Calculated properties

| formula | symmetry | case | functional | remark | result | measured |
|---|---|---|---|---|---|---|
| tetragonal LiNa₂S₄Sb | I4̄ | on the lattice of Na2LiSbSe4 | DFT (PBEsol) | - | hole effective mass m_h* harmonically averaged over directions 1.423 m_0 | - |
| monoclinic Al₂Ge₂SeTe | P2/m | on the lattice of Al2Si2TeSe | hybrid DFT (HSE06) | - | calculated minimum direct energy gap 1.438 eV | - |
| trigonal Bi₅S₄SbTe₅ | P3m1 | +2% biaxial strain in the (0001) plane | HSE06+D3 | - | calculated minimum direct energy gap 0.603 eV; total energy per atom referenced to zero strain 6.150 meV/atom; average in-plane normal stress (+ tensile, − compressive) 1.625 GPa | - |
| monoclinic Al₄CoTa₂ | Cm | - | hybrid DFT (HSE06) | - | electronic density of states near the Fermi level (within about 0.2 eV) 0.220 states/eV per atom; electron spin polarization in an energy window around E_F 13.68 %; largest atomic spin magnetic moment 1.841 μ_B | - |
| rhombohedral La₂NiO₆V | R3̄ | at 3 GPa | hybrid DFT (HSE06) | - | largest atomic spin magnetic moment 1.694 μ_B | - |
| tetragonal AlAsIn₄Sb₄ | I4̄m2 | - | DFT (r2SCAN) | - | density ρ 5.335 g cm⁻³; average nearest-neighbor distance ⟨d_NN⟩ 2.743 Å; a 4.522 Å; unit cell dimension c 31.90 Å; mean distance d_avg of the 4 nearest atoms from the Sb site 2.788 Å | - |
| tetragonal MoNiRu₂ | P4/mmm | - | DFT (PBEsol) | - | electronic density of states near the Fermi level (within about 0.2 eV) 0.685 states/eV per atom; mean magnitude of the group velocity on the Fermi surface 4.437 10⁵ m/s | - |
| orthorhombic Ge₂MoSi₄Ti₂ | C222 | - | mBEEF | - | electronic density of states near the Fermi level (within about 0.2 eV) 0.292 states/eV per atom | - |
| tetragonal CCuY | P4₂/mmc | - | hybrid DFT (HSE06) | - | electronic density of states near the Fermi level (within about 0.2 eV) 0.085 states/eV per atom; G_VRH 54.26 GPa; isotropic Young's modulus in the Voigt–Reuss–Hill (VRH) scheme 141.5 GPa; elastic stiffness c11 267.8 GPa; elastic stiffness c12 70.05 GPa; elastic stiffness c13 52.26 GPa | - |
| trigonal CSe₂ (carbon diselenide) | P3̄m1 | - | TPSS | doubtful: it includes the strain energy of another functional's geometry | E_f 1.33 eV atom⁻¹ | - |
| CsBiS2 | R3m | on the lattice of CsBiSe2 | evGW0@PBEsol | - | calculated minimum direct energy gap 2.357 eV | unstrained CsBiS2 (β, CsSbS2 type, P21/c): band gap 1.43 eV |
| Y2Cd3Si2 | C2/m | - | PET-OMat-S (machine-learned potential) | - | E_f -0.44 eV atom⁻¹ | - |
| trigonal At₂Mg | P3̄m1 | - | r2SCAN+D3(BJ) | - | average volume per atom 37.4 A^3/atom | - |
| rhombohedral Sb₄Te₃ | R3̄m | - | SCAN+rVV10 | doubtful: it includes the strain energy of another functional's geometry | E_f -0.06 eV atom⁻¹ | - |
| monoclinic Na₂O₃U | C2/m | - | r2SCAN+SOC | - | magnetic moment per atom 0.32 μ_B/atom | - |
| tetragonal AlRu₂Ti₃ | P4/mmm | - | DFT (PBEsol) | - | min. optical phonon freq. at Γ (imag. as negative) 121.9 cm^-1 | - |
| monoclinic SeTeZr | P2₁/m | - | vdW-DF-C09 | - | calculated E_gap 0.00 eV | - |
| Cu3Au-type Ni₃Pt | - | - | optB86b-vdW | - | magnetic moment per atom 0.57 μ_B/atom | saturation moment per atom 0.38 μB (Cu3Au type (L1_2), ordered, annealed, ordered; extrapolated to 0 K) |
| MgTi2O4 | Fd-3m | +1.2% uniaxial strain along [111] | DFT (r2SCAN) | - | a 8.474 Å; density ρ 4.019 g cm⁻³; average nearest-neighbor distance ⟨d_NN⟩ 1.982 Å; shortest bond length from Ti to its first coordination sphere 2.050 Å; maximum first-shell Ti–neighbour separation r_max 2.053 Å; mean transverse strain ε_trans -0.402 % | unstrained MgTi2O4 (spinel, Fd-3m): a = 8.474 Å (normal spinel), density 4.05 g/cm³ (pycnometry) |
| tetragonal Mn₃NiSi₄Y₂ | P4̄m2 | - | SevenNet-l3i5 (machine-learned potential) | - | average volume per atom 15.6 A^3/atom | - |
| tetragonal Al₂Pd₅U | I4/mmm | - | r2SCAN-L | - | electronic density of states near the Fermi level (within about 0.2 eV) 0.772 states/eV per atom; electron spin polarization in an energy window around E_F 70.68 %; largest atomic spin magnetic moment 2.351 μ_B | - |
| cubic AlCoNiTa | F4̄3m | - | DFT (PBEsol) | - | average volume per atom 12.8 A^3/atom | - |
| MnFe2Co3 | C2/m | - | hybrid DFT (HSE06) | - | magnetic moment per atom 2.47 μ_B/atom | - |
| rhombohedral AuBa₂Co | R3m | - | DFT-LDA | doubtful: it includes the strain energy of another functional's geometry | E_f 0.04 eV atom⁻¹ | - |
| hexagonal MoNi₂ | P6₃/mmc | - | DFT (PBEsol) | - | average volume per atom 11.8 A^3/atom | - |
| trigonal AgAuF₆ | P312 | - | rMS-RPBEl | - | average volume per atom 16.4 A^3/atom | - |
| trigonal Bi₄P₂Se₃ | P3̄m1 | - | GLLB-SC | - | effective mass of electrons 0.14 m_0 | - |
| monoclinic La₇O₁₂Y | Pm | +1.6% biaxial strain in the (001) plane, other dimensions held | hybrid DFT (HSE06) | - | calculated minimum direct energy gap 4.245 eV; total energy per atom referenced to zero strain 5.342 meV/atom; average in-plane normal stress (+ tensile, − compressive) 3.517 GPa | - |
| trigonal AgAlS₂ (silver aluminum disulfide) | P3m1 | - | DFT (r2SCAN) | - | effective mass of electrons 0.22 m_0 | - |
| monoclinic S₄SeSn₈Te₃ | C2/m | +1% uniaxial strain along [001] | DFT (PBEsol) | - | total energy per atom referenced to zero strain 0.437 meV/atom; uniaxial stress (tension positive) 0.547 GPa | - |
| Co6HfGe4 | P-6m2 | - | hybrid DFT (HSE06) | - | calculated E_gap 0.00 eV | - |
| K2TeBr4I2 | C2/m | -1% biaxial strain in the (010) plane | hybrid DFT (HSE06) | - | maximum first-shell Te–neighbour separation r_max 2.928 Å; strain component in the direction normal to (010) 0.707 % | - |